{"compound": "orthorhombic TiTa5W6", "space_group": "Immm", "method": "r2SCAN", "average QTAIM atomic volume of Ti [Å^3]": 9.8, "average QTAIM atomic volume of Ta [Å^3]": 14.8, "average QTAIM atomic volume of W [Å^3]": 19.4}
{"compound": "tetragonal Sr2Pd4Sn3Sb", "space_group": "P-4m2", "method": "r2SCAN", "CIE 1976 lightness": 82, "CIE 1976 a* coordinate": 0.00, "b* (CIELAB color)": 20, "CIELAB chroma": 20}